Calculated properties

zinc manganese tantalum oxide (Zn2MnTaO6) in P1, #1 by r2SCAN+U -> C45 -5.9 GPa, C46 0.4 GPa, C56 3.3 GPa
MnP-type rhodium germanide by r²SCAN -> C44 80.2 GPa, C55 85.7 GPa, C66 95.2 GPa
Ba3In2TeO9 in P-3m1, #164 by r²SCAN -> C11 231 GPa, C12 84.3 GPa, C13 78.4 GPa, C33 248 GPa, C44 72.2 GPa, C14 5.4 GPa
BaGeS3 in P21/c, #14 by r2SCAN+rVV10 -> C46 -4.8 GPa
La3CS2 in C2/c, #15 by r²SCAN -> C44 37.0 GPa, C55 58.9 GPa, C66 36.2 GPa, C15 -16.0 GPa, C25 0.0 GPa, C35 15.5 GPa
lutetium cobalt carbide (LuCoC2) in Amm2, #38 by r²SCAN -> C11 238 GPa, C12 79.5 GPa, C13 97.6 GPa, C22 451 GPa, C23 200 GPa, C33 369 GPa
Ca3Co(CN)3 in P63/m, #176 by r²SCAN -> C11 117 GPa, C12 85.8 GPa, C13 32.2 GPa, C33 152 GPa, C44 24.9 GPa
magnesium gallium telluride (MgGa2Te4) in I-42m, #121 by r2SCAN+rVV10 -> C11 52.8 GPa, C12 38.4 GPa, C13 22.3 GPa, C33 42.3 GPa, C44 18.8 GPa, C66 34.1 GPa
tantalum tungsten boride (Ta3WB4) in Amm2, #38 by r²SCAN -> C44 254 GPa, C55 212 GPa, C66 277 GPa
V4C2SbS in P-6m2, #187 by r²SCAN -> C11 264 GPa, C12 114 GPa, C13 81.1 GPa, C33 275 GPa, C44 61.3 GPa
dysprosium cobalt boride (DyCo2B2) in I4/mmm, #139 by r²SCAN -> C11 360 GPa, C12 107 GPa, C13 80.3 GPa, C33 213 GPa, C44 104 GPa, C66 167 GPa
Sr-In-Ga compound Sr3InGa3 in C2/m, #12 by r²SCAN -> C44 31.9 GPa, C55 22.6 GPa, C66 26.6 GPa, C15 -3.5 GPa, C25 3.8 GPa, C35 -0.2 GPa